Calculated properties

Ag7Zn3 (C2/m) by r2SCAN -> bare plasma frequency ω_pl 8.17 eV, root mean square (RMS) electron velocity on the Fermi surface 12.6 ×10⁵ m/s, electrical resistivity times electron MFP 9.59 ×10⁻¹⁶ Ω m², plasma frequency along the direction where it is lowest 7.72 eV, Drude plasma energy (maximum over directions) 8.39 eV, product of resistivity and electron mean free path along the most favourable axis 9.13 ×10⁻¹⁶ Ω m²
TiPt₆Zn₅ (C2/m) by r2SCAN -> imaginary part of the interband dielectric function at 0.5 eV 73, imaginary part of the interband dielectric function at 0.75 eV 53, imaginary part of the interband dielectric function at 1 eV 33, imaginary part of the interband dielectric function at 1.25 eV 29, imaginary part of the interband dielectric function at 1.5 eV 25, imaginary part of the interband dielectric function at 2 eV 24
Rh₄Pt₃Cu (C2/m) by r2SCAN -> PDOS(E_F) of rhodium 4d orbitals per eV per atom of Rh 1.44, PDOS(E_F) of platinum 5d orbitals per eV per atom of Pt 1.08, PDOS(E_F) of copper 3d orbitals per eV per atom of Cu 0.37
PdPtZn (Cmcm) by r2SCAN -> E_form -0.46 eV per atom